Computed values

The (101) surface of CaLaCo4As4 (P4/mmm) (3.7 Å film) was studied in PBEsol+SOC, where its magnetic moment equals 0.25 μB/atom.
A two-dimensional crystal of VSe2 (P-6m2) (1L nanosheet) was studied in rVV10, where its magnetic moment equals 0.33 μB/atom.
Within hybrid DFT (HSE06), LTO La2NiO4 (remark: doubtful: the run may have ended in a false, metastable or unconverged electronic or spin state) is found to have a magnetic moment of 0.08 μB/atom.
Within DFT (PBEsol), LiFeSnPbO6 (R3) is found to have a magnetic moment of 0.15 μB/atom.
the BiMnSe3 (010) surface (P2_1/m) (3.6 Å thick film) was studied in HISS, where its magnetic moment equals 0.80 μB/atom.
the Co (0001) surface (R-3m) (14.7 Å thick film) was studied in DFT-LDA, where its magnetic moment equals 1.66 μB/atom.
A (100) film of Co2Pd2Ni5 (about 10 Å thick (on the ordered crystal's own axes)) was studied in DFT (PBEsol), where its magnetic moment equals 0.88 μB/atom.
Within MVS, NpTe (Pm-3m) is found to have a magnetic moment of 2.35 μB/atom.
ScMnS2 (P4/mmm) was studied in r²SCAN+rVV10, where its magnetic moment equals 1.10 μB/atom.
the hexagonal TbH3O3 (0001) surface (8.8 Å thick film) was studied in hybrid DFT (HSE06), where its magnetic moment equals 0.86 μB/atom.
Within DFT (r2SCAN), La2NiRuO6 (P2_1/c) is found to have a magnetic moment of 0.40 μB/atom.
Within hybrid DFT (HSE06), the Mn2Fe5Co (100) surface (I4mm) (7.9 Å thick film) is found to have a magnetic moment of 2.94 μB/atom.
Within PBEsol+SOC, the RhCo3 (110) surface (P4/mmm) (3.6 Å thick film) is found to have a magnetic moment of 1.59 μB/atom.
the D019 Co3Pt (0001) surface (8.2 Å thick film) was studied in DFT (PBEsol), where its magnetic moment equals 1.45 μB/atom.
Within DFT (PBEsol), Rh2Co4Pt (R3m) is found to have a magnetic moment of 1.15 μB/atom.
PtNi2 (I4_1/amd) was studied in DFT (PBEsol), where its magnetic moment equals 0.55 μB/atom.